Simulation summary

Task: estimate the r2SCAN+rVV10 result for a Br atom (bonded to Hf of the surface; accepting 3 H bonds from O) of reacted HBr (split into Br (on Hf) and H (on O)) on hydroxylated (001) face of monoclinic-phase HfO<sub>2</sub> bearing 7.6 bridging OH groups per square nanometer (coverage 0.95 per nm²) (remark: other products may be lower).
Answer: Br(adsorbate)-Hf(surface) bond distance 2.81 angstrom, closest H···acceptor contact distance in hydrogen bonds received from O–H groups 2.43 angstrom and Δz above the uppermost heavy atom of the adsorbate-free surface 1.4 angstrom